* a free-standing (001) film of 12 cation layers cut from polar orthorhombic (Pca21) ZrO2, polar axis c, 1×2 cell, with 1 × (O²⁻ added on the positive face and O²⁻ taken off on the negative face) per 53 Å² cell: r2SCAN+rVV10 (remark: not checked against measurements) surface stress σ_s parallel to the 5.06 Å side of the cell (+ tensile, − compressive) 0.36 N/m, in-plane surface stress normal to the 5.06 Å lattice vector (positive = tensile) 1.87 N/m, shear surface stress along the 5.06 Å cell edge (absolute value) 1.41 N/m
* substrate-free Hf0.5Zr0.5O2 film 6 cation layers thick, cut parallel to the (001) plane of the tetragonal P42/nmc crystal, indices in the a, b, c = 3.6, 3.6, 5.2 Å setting, Hf/Zr alternating plane by plane, after adsorption of 4 H2O per side per 26 Å² cell: r2SCAN+rVV10 (remark: not checked against measurements; it may have no barrier to the lower form; only metastable) surface stress σ_s parallel to the 5.06 Å side of the cell (+ tensile, − compressive) -0.98 N/m, in-plane surface stress normal to the 5.06 Å lattice vector (positive = tensile) -1.07 N/m, shear surface stress along the 5.06 Å cell edge (absolute value) 1.38 N/m